Ti10Mn8FeRu (No. 139) by DFT-r2SCAN (remark: doubtful) -> total magnetic moment per atom 0.34 μ_B/atom
Ca3Ag2Al9 (No. 12) by rSCAN -> density of states within about 0.4 eV of the Fermi energy 0.241 states/eV per atom
ZrSSe (No. 10), free-standing 2D crystal, layer number N = 1 by rVV10 -> cleavage energy Ecl 0.38 J/m²
NaLi2Ca6N3Se3 (No. 12) by PET-OMAD-S (machine-learned potential) -> formation energy per atom -1.23 eV per atom